First-principles data

We ran DFT (r2SCAN) on Na₅B₆C₆ (P3̄1m) and found that its volume is 9.9 Å³ per atom.
When AlNb₃O₆ (P6₃22) is calculated with r²SCANh, the volume is 10.9 Å³ per atom.
We ran DFT (r2SCAN) on Ca3Mg2Al4Si4P2 (P-3m1) and found that its volume is 21.2 Å³ per atom.
We ran hybrid DFT (HSE06) on K₄Tl₃Pd₆Se₁₂I (R3) and found that its volume is 28.2 Å³ per atom.
We ran DFT (r2SCAN) on BaCaGa₄ (P6/mmm) and found that its volume is 25.6 Å³ per atom.
We ran DFT (r2SCAN) on ScTi₄C₄O (P4/nmm) and found that its volume is 10.4 Å³ per atom.
When ScTiCuAl₄Si (Pmm2) is calculated with DFT-PBEsol, the volume is 15.1 Å³ per atom.
We ran r²SCAN+rVV10 on TlGeTe₂ (P2₁/c) and found that its volume is 35.2 Å³ per atom.
When RbCuTeS3 (P213) is calculated with r²SCAN+rVV10, the volume is 29.9 Å³ per atom.
We ran DFT (r2SCAN) on Co₄PtGa₅ (P4/m) and found that its volume is 12.4 Å³ per atom.
When LaY2Mg (R-3m) is calculated with DFT (r2SCAN), the volume is 31.9 Å³ per atom.
We ran hybrid DFT (HSE06) on CuSbTeS (P3m1) and found that its volume is 24.7 Å³ per atom.